Calculated properties

[r2SCAN on HSE06 geometries] AlN, missing Al atom paired with substitutional Be on the Al site, charge -1, spin 3/2, about Cs symmetry, nucleus: Al with 4 N at 1.87 to 1.91 Å, 1.87 Å from the atom with the most spin, mean of 2 alike (remark: a state with opposed spins is lower; the ground state is unsure; the sign means little, as η is near 1): ²⁷Al quadrupolar coupling constant = 4.59 MHz
[r2SCAN+rVV10] a-InGaZnO4 (6.9 OH/nm²), loss peak (mostly the O-H stretch of OH bonded to Ga and In) in the infrared difference spectrum (after less before, reacting groups only, field normal to the surface, 20 cm-1 line width) of the step O-H* + WF6 → O-WF5* + HF, cell covering 1.2 square nanometres (remark: such values missed their lab check in r2SCAN+rVV10; one small patch, and a learned potential made the glass; the product may have lower forms): vibrational frequency in the harmonic approximation = 3767 cm^-1
[PBEsol] 4-atom aluminum cluster adsorbed on the α-cristobalite SiO2(101) surface bearing 2.4 trimethylsiloxy and 2.4 OH groups per nm², putative global minimum, unreacted with the surface (remark: the same calculation in r2SCAN+rVV10 missed its lab check; may include a change of the surface itself; an atom lies within the surface; rests on an intact structure that is metastable against reacting with the surface): formation energy per atom relative to the bulk metal = 1.91 eV, average binding energy per atom of the supported cluster, free-atom reference (positive = bound) = 1.90 eV, energy required to break up into separate 2- and 2-atom clusters on the surface = 3.00 eV
[G0W0@ωB97X-D3(BJ)//ωB97X-D3(BJ)] gaseous Ti(SH), name: (sulfanyl)titanium (remark: not checked against measurements): BE of occupied level 1 (levels counted from the highest, degeneracies grouped) = 6.8 eV, BE of occupied level 2 (levels counted from the highest, degeneracies grouped) = 7.7 eV, BE of occupied level 3 (levels counted from the highest, degeneracies grouped) = 7.7 eV, BE of occupied level 4 (levels counted from the highest, degeneracies grouped) = 9.0 eV, BE of occupied level 5 (levels counted from the highest, degeneracies grouped) = 9.2 eV, BE of occupied level 6 (levels counted from the highest, degeneracies grouped) = 9.8 eV
[HSE06 on r2SCAN geometries] a-Ga-Zn-O (cation ratio Ga:Zn = 1:1), O atom (bonded to 2 Ga and 1 Zn at 1.82 to 1.95 Å) (the higher in coupling of 2 such), undefected host, quenched structure no. 6 (remark: such values missed their lab check; a learned potential made the glass): ¹⁷O quadrupolar coupling constant C_Q = 6.54 MHz
[rev-vdW-DF2//r2SCAN+rVV10] adatom–rest-atom Si(111)(2×2) dosed from the pristine state to 0.7 adsorbed HF per nm², simulation cell with a 1.53 nm² cross-section parallel to the surface (remark: a rebuilt layer, which a real surface needn't reach; r2SCAN+rVV10 missed its lab check on level shifts): change in the vacuum level from the unmodified surface, with potentials aligned deep in the slab = 0.07 eV
[r2SCAN with HSE06 band edges] cubic Zn3MgSe4 in P-43m, substitutional As on the Mg site, ordered alloy, under the most favorable growth conditions for the defect, Δμ_As = -0.01 eV and Δμ_Mg = -2.72 eV relative to the elemental phases (remark: the defect may not keep this charge in a larger cell; an unsure finite-size correction; not checked against measurements): formation energy at the VBM for charge state +3 = -0.20 eV
[r2SCAN on r2SCAN+rVV10 geometries] bare Cu(100), F atom (in F3S, which has no bond to the surface; bonded to S; one of 3 alike) of reacted SF6 (split into F3S (with no bond to the surface) and 3 × F (on Cu)), coverage 0.99 per nm² (remark: other products may be lower; a charge-transfer final state, so the main line may lie higher): Bader charge on core-ionised F, counting the hole's positive charge = 0.01 e, ΔN_Bader of the adsorbate (core-hole state minus ground state, overestimates charge transfer) = 0.68
[DD-r2SCAN + one-dimensional multiphonon theory with HSE06 coupling] monoclinic HfO2 in P21/c, N on O's site next to Ta on Hf's site, on the O site with 3 Hf neighbours at a mean 2.08 Å, net spin 1 μB at charge +3 and 0 μB at charge +2, in a metastable form at charge +3 (remark: one charge is never the lowest (negative U); the pair isn't bound at some charges; the host also self-traps holes; the repulsion is overstated; such values missed their lab check badly, and real capture can be far faster): hole-capture cross section of the +2 charge state at 300 K, direct multiphonon process = 1.7e-20 cm²
[HISS] regular Si-Si bond with added H and OH near the interface of Si4O5N2 on Si(001), 0.1 Å from interface 2 on the amorphous Si4O5N2 side (remark: one site in one model; one charge is only metastable; a lower structure may be missing; its depth differs with its charge; the same calculation in HSE06 missed its lab check): thermodynamic charge-state transition energy (+2/0) from the top of the silicon valence band = -0.27 eV, thermodynamic charge-state transition energy (+1/0) from the top of the silicon valence band = -0.69 eV
[r2SCAN] one additional O atom incorporated in an amorphous Ta50N32O18 matrix, one cell, most stable site, distances to neighboring Ta atoms 2.05, 2.12, 2.14 and 2.21 Å, without ZPE correction (remark: not checked against measurements; a most stable site has a host atom moved to another place, and a lower one may have been missed; a learned potential made the glass): solution energy per atom at the most stable site relative to triplet O2 gas = -4.06 eV
[harmonic transition-state theory on rev-vdW-DF2] dissociation of adsorbed MoO2I2 into adsorbed MoOI2 and O on Mo/Si-terminated tetragonal MoSi2(110) (remark: this method missed its lab check on barriers; it probably has a faster way to split; no saddle, as the path falls straight to the products): 200 °C forward rate constant, log10(k/s⁻¹) = 10.2, 300 °C forward rate constant, log10(k/s⁻¹) = 10.5, 400 °C forward rate constant, log10(k/s⁻¹) = 10.7, log10 of the reverse rate constant in s⁻¹ at 300 °C, per site at unit coverages = 8.5, log10 γ at 300 °C, γ = reaction probability per gas-surface collision = 0.0
[r2SCAN+rVV10] β-Si3N4(0001) with 6.0 NH2/nm² and 6.0 NH/nm², band of the Mo-N stretch of N bonded to Mo and Si (mixed with the twist of NH2 bonded to two Si; Si-N stretch of N bonded to Mo and Si; one mode per cell) at the reacting site after the step N-MoF5* + N2H4 → N-MoF4(NHNH2)* + HF (earlier: MoF6 binds at N-H and loses F as HF; one surface proton had also moved), cell covering 1.5 square nanometres (remark: not checked against measurements; the product may have lower forms): IR band intensity per simulation cell (electric field along the surface normal) = 170 km/mol
[r2SCAN] a-In-Zn-O (cation ratio In:Zn = 2:1), O atom (bonded to 2 In and 2 Zn; 3.39 Å from the defect) at interstitial H (charge +1; as a hydroxyl; nearest metals In at 2.6 Å, In at 2.7 Å, In at 3.0 Å, In at 3.1 Å and In at 3.1 Å) (remark: such values missed their lab check; a learned potential made the glass; includes a lasting rearrangement of the glass; the sign means little, as η is near 1): ¹⁷O quadrupolar coupling constant C_Q = -2.45 MHz, asymmetry parameter η of the electric field gradient tensor = 0.94
[LDA] rock-salt CaO with 8 Sr for Ca in 16 formula units, one quasi-random cell, stress-free, space group P1, pseudocubic axes a ≤ b ≤ c (remark: not checked against measurements; includes local shifts around the defects): average a-axis polar displacement of calcium atoms = 0.001 angstrom, mean Ca polar displacement ⟨u_b⟩ = 0.000 angstrom, average Ca polar off-centering along c = 0.000 angstrom, ionic polarization calculated from formal charges = 0.1 μC/cm²
[PBEsol on r2SCAN+rVV10 geometries] gadolinium- and tantalum-doped TiO2 anatase (1 Gd and 1 Ta in place of titanium in 16 formula units), minimum-energy configuration among those examined, symmetry P1, at zero applied stress, ideal anatase axes ordered a ≤ b (remark: not checked against measurements): average Born effective charge of Ti along the a axis = 6.26 e, ⟨Z*_bb⟩ of Ti = 6.32 e, Born effective charge along c averaged over all Ti ions = 5.47 e, average Born effective charge of Gd along the a axis = 4.40 e, ⟨Z*_bb⟩ of Gd = 4.39 e, Born effective charge along c averaged over all Gd ions = 4.27 e
[optB86b-vdW on r2SCAN geometries] hexagonal Ti3SiC2 in P63/mmc, Li interstitial migration (remark: not checked against measurements): activation energy for migration within the (001) plane = 0.36 eV, upper bound on the migration barrier for three-dimensional diffusion = 4.10 eV, dissolution energy of Li at the rate-limiting saddle point (reference: bulk lithium) = 1.70 eV
[B3LYP-D4/C-PCM with no outer waters] [Cr(SO4)(OH)(H2O)4] in aqueous solution, octahedral, quartet, ligand bound by 1 sulfuryl O; ligand, in any protonation state: sulfate: maximum harmonic frequency ω_max = 3804 cm^-1
[unimolecular rate theory on r2SCAN-D4//PBE0-D3(BJ)] gaseous Al(iPr-amd)I2, 10 Pa in 100 Pa of N2, iPr-amd: N,N'-diisopropylacetamidinate (remark: the same calculation in ωB97M-V missed its lab check on main-group rates): log10 of the upper limit to the total single-step unimolecular decomposition rate in s⁻¹ at 400 °C = -1.8
[HSE06 ΔSCF on r2SCAN+rVV10 geometries] Si0.5Ge0.5(100)-(2×1), with one H on each dimer atom, N atom (in C6H18AlN3; bonded to 2 C and Al; one of 2 alike) of reacted Al(NMe2)3 (inserted into a surface Ge-Si bond), coverage 0.82 per nm² (remark: its lab check passed, but had no case like this; one random arrangement of the alloy; other products may be lower): BE(N 1s) relative to E_vac of the surface prior to adsorption (single-line experimental calibration) = 402.06 eV
[DD-PBE0 on HSE06 geometries] rutile SnO2 in P42/mnm, substitutional In on the Sn site, charge 0, spin 1/2, about Cs symmetry, nucleus: Sn with 6 O at 2.06 to 2.08 Å, 3.69 Å from the atom with the most spin (remark: the isotropic part lacks core polarization): ¹¹⁹Sn isotropic hyperfine parameter = 11.6 MHz, axial component b of the tin-119 hyperfine tensor (A∥ = A_iso + 2b) = -0.45 MHz
[harmonic transition-state theory on RPBE//rev-vdW-DF2] CCOH(ads) → CCO(ads) + H(ads) on the Ir(100) surface: 200 °C forward rate constant, log10(k/s⁻¹) = 2.7, 300 °C forward rate constant, log10(k/s⁻¹) = 4.6, 400 °C forward rate constant, log10(k/s⁻¹) = 5.9, log10 of the reverse rate constant in s⁻¹ at 300 °C, per site at unit coverages = -1.9
[HSE06] non-crystalline HfO2 layer over a non-crystalline InGa3Zn2O8 underlayer, In atom (bonded to 3 O at 2.04 to 2.13 Å and 1 N at 2.31 Å; bonded to the added N; 5.9 Å into the amorphous InGa3Zn2O8 from the other interface) at an O vacancy with added N (charge +1; 6.7 Å into the amorphous InGa3Zn2O8 from the interface) in a stack (remark: one small model of the interface; includes a wider rearrangement of the stack): q_IAO(In) in the ground state = 1.20 e
[optB86b-vdW on r2SCAN geometries] Ta2AlC in P63/mmc, Fe migration by the vacancy mechanism, on Al's site, paired with a vacancy of Al (remark: not checked against measurements; activation energies built on it missed their lab check): activation energy for migration within the (001) plane = 0.79 eV, highest saddle-point energy for solute jumps, relative to the most stable solute–vacancy pair = 0.79 eV
[harmonic transition-state theory on RPBE//rev-vdW-DF2] reaction Mo(C6H6)2* + O* → Mo(C6H6)* + cyclo[CH(O)CHCHCHCHCH]* on Mo(110) precovered with 4.6 O per nm², 1.75 nm² of surface per periodic cell (remark: the path may rise further; only an estimate, as no saddle converged; may be too fast, as any rise to the separated fragments isn't counted): log10 k_fwd (s⁻¹ per site, unit coverages) at 200 °C = -2.2, log10 k_fwd (s⁻¹ per site, unit coverages) at 300 °C = 0.3, log10 k_fwd (s⁻¹ per site, unit coverages) at 400 °C = 2.0
[r2SCAN+rVV10] one Pb atom on free-standing monolayer 1H-MoSe2 with one Mo vacancy, where it lands, in a periodic sheet of 80 atoms: highest occupied level relative to vacuum on the atom side = -4.99 eV, absolute LUMO level on the vacuum scale, atom side = -4.62 eV
[r2SCAN+rVV10] LaCl3(10-10), ligand transfer Cl* + HI → I* + HCl, which hands I to a top La atom (originally bonded to 8 Cl), 1.96 nm² cell (remark: this method missed its lab check on barriers; a lower path may exist; the saddle covers only part of the step; the saddle may be that of another motion): E_a from the adsorbed state = 0.74 eV, transition-state energy relative to the separated reactants = 0.30 eV, backward barrier from the adsorbed product state = 0.50 eV, effective barrier including desorption, defined as the largest rise from any state to a later state = 0.74 eV
[r2SCAN+rVV10] beta-ZrF4 (-111), top Zr atom (originally bonded to 6 F) carrying 2 I (the surface has 2 F fewer), simulation cell with a 1.80 nm² cross-section parallel to the surface: Zr Bader charge = 2.59 e, summed ligand Bader charge = -0.94 e, displacement of the Zr atom toward the vacuum = 0.16 angstrom, shortest bond distance from the Zr atom to the surface = 2.06 angstrom, number of remaining Zr–surface bonds = 4
[optB88-vdW//rev-vdW-DF2] reaction RhCl3* + Si* → RhCl2* + SiCl* on Si-terminated MnP-type RhSi(011) (axes b < a < c) precovered with 12.6 Si per nm², 1.58 nm² of surface per periodic cell (remark: the same calculation in rev-vdW-DF2 missed its lab check on clean surfaces' barriers; the barrier may be too high, as the path starts above the reactants' lowest state; the surface itself rearranges; the layer rearranges into a higher form than its reference, and a lower one may exist; the search may have missed a lower arrangement of the layer; the clean surface's value is doubtful; further bonds break past the saddle): transition-state destabilization relative to the clean surface, both energies referenced to the gas (positive = less stable) = 1.23 eV
[LDA on rescaled PBEsol geometries] Ru in P63/mmc, solute Co on the (0001) surface, unreconstructed, with the A step (close-packed, with a square microfacet), on the vicinal (01-19) surface with terraces 10.5 Å wide on average, between A and B steps in turn, one Co per 8.1 Å of step, relative to Co in place of a top-layer Ru atom in the terrace's middle (remark: not checked against measurements): relative energy of the solute on a step-edge Ru lattice site = -0.26 eV, site energy of the solute embedded in the lower terrace in place of a top-layer ruthenium atom at the step foot = 0.11 eV, site energy E_site as an adatom attached to the step edge (bulk reference for the extra host Ru atom) = -0.03 eV, E_site (solute adatom on the terrace, μ_Ru = E_bulk per atom) = 1.09 eV
[r2SCAN+rVV10 with HSE06 band edges] CdTe, interstitial Ti atom (remark: a lower state may be missing; spin-orbit coupling matters here, and is left out; less sure for a partly filled d or f shell; a charge may not be stable; an unsure finite-size correction): charge-state transition level (3+/2+) referenced to the VBM = 0.22 eV, charge-state transition level (3+/2+) under the CBM = 1.36 eV
[TASK] interstitial O near the a-HfO2/a-Al2O3 interface, defect bonded to 1 Al and 2 Hf at q = +2 and to 2 Al and 1 Hf at q = -2, located in amorphous Al2O3 1.9 Å from interface 1 (remark: one site in one model; the defect moves or rebonds away from this site; not converged with the cell's size; its depth differs with its charge; the same calculation in HSE06 missed its lab check): (0/-2) charge transition level above the VBM of amorphous HfO2 = 1.58 eV